crystal, symmetry, system, functional, remark, result
a-InGaZnO₄, -, "O atom (neighbours Ga at 1.83 Å (which has 4 O), Ga at 1.88 Å (4 O), Zn at 1.97 Å (4 O); 2.42 Å from the defect) at interstitial H (charge 0; as H on metal; nearest metals Zn at 1.7 Å, Zn at 2.7 Å, Zn at 2.8 Å, Ga at 2.9 Å and Zn at 3.0 Å)", HSE06 on r2SCAN geometries, a learned potential made the glass; this form is never the stable one in HSE06, N_s↑ − N_s↓ in the atom's PAW sphere 0.008 electrons; on-site p spin magnetisation within the PAW radius 0.075 electrons
"initially bare Cu(100), after adsorbing 1.0 Cl per nm²", -, "removal of one surface atom as CuCl(g), 1.01 nm² cell", r2SCAN+rVV10, not checked against measurements; an upper bound, "E_rem, lowest value among the sites found, any ligands sourced from the surface 4.59 eV"
one F atom replacing one O atom in amorphous In-Zn oxide (In:Zn atomic ratio 1:1), -, "O site with Zn–O = 1.93 Å and In–O = 2.11, 2.13, 2.62 Å before defect formation, E_F = E_CBM, chemical potentials from ½F₂ and ½O₂", hybrid DFT (HSE06), a learned potential made the glass; not checked against measurements; one site in one model, formation energy in charge state +1 -1.15 eV; formation energy in charge state -1 1.76 eV
the gas-phase reaction ZnCl(NiPr2) → ZnHCl + iPrN=CMe2, -, -, CCSD(T)//PBE0-D3(BJ), not checked against measurements, enthalpy change of the reaction at 298 K 101.1 kJ/mol
aqueous [Ru(NO3)(OH)(H2O)4], -, "octahedral, singlet, ligand bound by 1 O; ligand, in any protonation state: nitrate", B3LYP-D4/C-PCM with 12 explicit outer waters, -, average Ru–O(ligand) bond length 2.084 Å; mean Ru–O(hydroxo) distance 2.111 Å; mean Ru–O(H2O) bond length 2.148 Å; number of hydrogen bonds accepted from the solute by outer-shell water molecules 8; no. of H-bonds accepted from outer H₂O 6
short-circuited TiN(111)/Hf₀.₅Zr₀.₅O₂(001)/TiN(111) capacitor with a polar Pca2_1 film and Ti-terminated electrodes, -, "8 cation planes thick, ordered alloy, rock-salt TiN strained to fit the film, abrupt single-domain model, polarization counted from cubic fluorite, with 1/2 O removed for each outermost cation at its top interface, polarized away from the top interface", PBEsol on r2SCAN+rVV10 geometries, not checked against measurements; the film became distorted at an interface, electric field in the film perpendicular to the interfaces (positive in the polarisation direction) -2.5 MV/cm
alpha-SnO, P4/nmm, "B on Sn's site, with the pure elements as reservoirs", r2SCAN+rVV10 with HSE06 band edges, an unsure finite-size correction; not checked against measurements, defect formation energy with E_F halfway between the VBM and CBM -0.31 eV; most stable charge state with the Fermi level at midgap 1 e
gaseous MoO2Cl(NEtMe), -, name: chloro(ethylmethylamido)dioxomolybdenum, ωB97M-V//ωB97X-D3(BJ), -, energy change of the anion on relaxation from the neutral geometry -0.92 eV
aqueous [La(HPO4)(H2O)7]⁺, -, "square antiprismatic, singlet, ligand bound by 1 phosphoryl O, protonated at phosphoryl O; ligand, in any protonation state: phosphate", B3LYP-D4/C-PCM with 12 explicit outer waters, -, average La–O(phosphoryl) bond length 2.479 Å; mean La–O(H2O) bond length 2.655 Å; number of hydrogen bonds accepted from the solute by outer-shell water molecules 11; no. of H-bonds accepted from outer H₂O 8
gas-phase dissociative electron attachment e⁻ + SnH2Ph → SnHPh + H⁻, -, -, r2SCAN-D4//ωB97X-D3(BJ), not checked against measurements, thermochemical threshold at 0 K 1.34 eV
beryllium on the boron site in freestanding monolayer h-BN, -, -, hybrid DFT (HSE06), -, "stable charge state at midgap Fermi level -1 e; stable charge state, max. 0.00 e; lower limit of the stable charge-state range -1 e"
MgAl2O4 spinel, Fd-3m, interstitial As, G₀W₀@r2SCAN + r2SCAN relaxation energies, a lower state may be missing; an unsure finite-size correction; the host's gap may be too narrow; not converged with the cell's size; not checked against measurements, (5+/3+) charge transition level above the VBM 2.45 eV; (3+/2+) charge transition level above the VBM 4.30 eV
neutral Ne atom interacting with a neutral Zr atom in vacuum, -, most stable electronic state found within the spin-unrestricted approach, scalar-relativistic r2SCAN, -, ⟨S**2⟩ at r = 1.1 Å 1.01; ⟨S**2⟩ at r = 1.2 Å 1.01; ⟨S**2⟩ at r = 1.3 Å 1.01; ⟨S**2⟩ at r = 1.4 Å 1.01; ⟨S**2⟩ at r = 1.5 Å 1.01; ⟨S**2⟩ at r = 1.6 Å 2.47
dissociative electron capture by gaseous TiCl(OH)₃ to give Ti(OH)₃ + Cl⁻, -, -, PBE0-D3(BJ)//ωB97X-D3(BJ), not checked against measurements, thermochemical threshold at 0 K 0.67 eV
gas-phase reaction GaH2(SMe) → GaH2 + SMe, -, -, a collision-limit estimate on r2SCAN-D4//PBE0-D3(BJ), not checked against measurements, upper bound on log10(k∞/s⁻¹) at 200 °C -19.5; upper bound on log10(k∞/s⁻¹) at 300 °C -13.0; upper bound on log10(k∞/s⁻¹) at 400 °C -8.4
single B dopant replacing a host atom 1.5 Å under the W(100) surface, -, structural relaxation displaces boron from the site, BEEF-vdW on rescaled rev-vdW-DF2 geometries, the same calculation in rev-vdW-DF2 missed its lab check on pure metals, "energy change on replacing one tungsten atom with boron drawn from gaseous BH₃ less 3/2 H₂, the removed atom going to solid tungsten -0.28 eV; segregation energy E_seg with respect to the same type of site at a depth of 4.6 Å (negative if this site is favoured) -2.46 eV"
4H-silicon carbide, -, "V_C-P_Si, ground-state configuration in each charge state", hybrid DFT (HSE06), not checked against measurements, "formation energy change ΔE_form of the defect in charge state 0 for a -1.5% hydrostatic change in cell volume -58 meV; formation energy change ΔE_form of the defect in charge state 0 for a +1.5% hydrostatic change in cell volume 45 meV; strain-induced shift in formation energy under -2% in-plane biaxial strain on (001), charge state q = 0 -585 meV; formation energy at -1% strain under [100] uniaxial stress relative to the unstrained crystal, charge state 0, energetically most favourable orientation -208 meV; formation energy at +1% strain under [100] uniaxial stress relative to the unstrained crystal, charge state 0, energetically most favourable orientation 26 meV"
gaseous Si(allyl)Me3, -, name: (allyl)trimethylsilane, ωB97M-V//ωB97X-D3(BJ), -, energy change on structural relaxation of the cation after vertical ionization -0.68 eV
gas-phase dissociative electron attachment e⁻ + SbH2(iPr) → SbH2 + iPr⁻, -, -, CCSD(T)//ωB97X-D3(BJ), not checked against measurements, thermochemical threshold at 0 K 2.36 eV
scission of SiHN(CH₃)₂* into SiN(CH₃)₂* and H* on the (011) face of PtSi terminated by Si (axes b < a < c), -, -, rev-vdW-DF2, not checked against measurements, reaction energy at infinite separation of the adsorbed species -0.17 eV
nickel monoaluminide (NiAl), Pm3̄m, "free-standing (100) slab, 1.29 nm thick,, conduction along [010] at 300 K, decomposed by atomic-sphere projection, ordered array of 6.1 chlorine adatoms per nm² on the upper face of 9 atomic layers ending in aluminum on both sides", DFT (r2SCAN), -, "fraction of the ballistic conductance carried by the adsorbed Cl atoms 0.9 %; layer-resolved ballistic conductance fraction (layer 1 from the top, Al plane) 2.6 %; layer-resolved ballistic conductance fraction (layer 2 from the top, Ni plane) 21.8 %; layer-resolved ballistic conductance fraction (layer 3 from the top, Al plane) 2.2 %; layer-resolved ballistic conductance fraction (layer 4 from the top, Ni plane) 24.7 %; layer-resolved ballistic conductance fraction (layer 5 from the top, Al plane) 2.1 %"
amorphous In-Ga-Zn-O (In:Ga:Zn = 5:1:3), -, "In atom (bonded to 5 O; to 6 O without the defect; 2.62 Å from the defect) at an O vacancy (charge +2; the missing O was bonded to 2 In and 2 Zn; nearest metals Zn at 2.3 Å, In at 2.6 Å, Zn at 2.8 Å, In at 2.8 Å and Ga at 3.1 Å)", LAK on r2SCAN geometries, "such values missed their lab check, which had only other elements; a learned potential made the glass; includes a lasting rearrangement of the glass", ¹¹⁵In nuclear quadrupole coupling constant (C_Q) 201 MHz
monoclinic hafnium oxide, P2₁/c, "V_O-Mg_Hf, ground-state configuration in each charge state", hybrid DFT (HSE06), the supercell may bias an open shell's anisotropy; a doubtful electronic state; not checked against measurements, "ΔE_form at ε_vol = -1.5% (hydrostatic), q = -1, E_F at VBM -10 meV; ΔE_form at ε_vol = +1.5% (hydrostatic), q = -1, E_F at VBM 25 meV; change in defect formation energy at -2% biaxial strain in the (001) plane for charge state -1, with the Fermi level at the VBM 10 meV; change in defect formation energy at +2% biaxial strain in the (001) plane for charge state -1, with the Fermi level at the VBM -39 meV; change in defect formation energy at -1% strain under uniaxial stress along [100], charge state -1, Fermi level at the VBM 45 meV; change in defect formation energy at +1% strain under uniaxial stress along [100], charge state -1, Fermi level at the VBM -45 meV"
surface reaction HF(ads) → F(ads) + H(ads) on Al-terminated θ-CuAl₂(001), -, -, optB88-vdW//rev-vdW-DF2, the same calculation in rev-vdW-DF2 missed its lab check; the saddle is mainly another motion than the bond's breaking, "forward barrier E_a,fwd, referenced to the adsorbed reactant 0.02 eV; TS energy vs. gas-phase reactant -0.18 eV"